Simulation summary

| compound | space group | case | functional | result |
|---|---|---|---|---|
| NiAs-type titanium monoselenide | - | calcium at the titanium position (Ca_Ti), sublattice concentration 1/18 | HSE06 | electronic DOS in a window of about ±0.4 eV centered on the Fermi energy 0.476 states/eV per atom |
| tetragonal Ni2Pd2Co | #139 | neutral missing palladium atom (v_Pd), 25-atom supercell | PBEsol | electronic DOS in a window of about ±0.4 eV centered on the Fermi energy 1.369 states/eV per atom; electron spin polarization in an energy window around E_F -67.36 %; M_tot per cell 19.32 μB; largest local spin magnetic moment μ_spin 1.977 μB |
| tetragonal ZnSc4 | #139 | - | HSE06 | electronic DOS in a window of about ±0.4 eV centered on the Fermi energy 1.001 states/eV per atom |
| Heusler AlCu2Ti | - | manganese at the aluminum position (Mn_Al), sublattice concentration 1/8 | PBEsol | electronic DOS in a window of about ±0.4 eV centered on the Fermi energy 0.482 states/eV per atom; electron spin polarization in an energy window around E_F -16.42 %; M_tot per cell 3.69 μB; largest local spin magnetic moment μ_spin 3.408 μB |
| rhombohedral Bi4SnLa8Te3 | #166 | antimony at the bismuth position (Sb_Bi) (site 1 of 2), sublattice concentration 1/8 | r2SCAN | electronic DOS in a window of about ±0.4 eV centered on the Fermi energy 0.334 states/eV per atom |
| monoclinic TaZrHf2S8 | #10 | neutral missing sulfur atom (v_S) (site 3 of 4), 24-atom supercell | r2SCAN | electronic DOS in a window of about ±0.4 eV centered on the Fermi energy 0.425 states/eV per atom |
| CrNi3S4 | P-43m | - | OFR2 | electronic DOS in a window of about ±0.4 eV centered on the Fermi energy 0.740 states/eV per atom; electron spin polarization in an energy window around E_F -17.21 %; largest local spin magnetic moment μ_spin 0.297 μB |
| monoclinic Pd16Ta2Ti9 | #8 | two solute atoms near each other | r2SCAN | electronic DOS in a window of about ±0.4 eV centered on the Fermi energy 0.717 states/eV per atom; energy of the pair relative to the two isolated defects -0.445 eV |